Calculations on Zn_Ga in ScInGa₂O₆ (P3̄m1) (on 1 of 6 sublattice sites) with PET-OMat-S (machine-learned potential) yield a ΔE_sub of 2.36 eV. Calculations on a sheet of Sn2S3Se (Pm) (2 layers) with r2SCAN+rVV10 yield a reciprocal of the direction-averaged inverse hole effective mass of 0.471 m_e.